Task: estimate the HSE06 result for neutral antisite tantalum on the molybdenum sublattice in TaNb6MoC4 (P3m1) (supercell of 48 atoms).
Answer: density of states within about 0.4 eV of the Fermi level 0.277 states/eV per atom

Task: estimate the PBEsol result for a (11-20)-oriented film of Ga4BP4Sb (thickness ≈ 8 Å, indices referred to the ordered cell, N substituted for the outermost P).
Answer: ionization energy 4.66 eV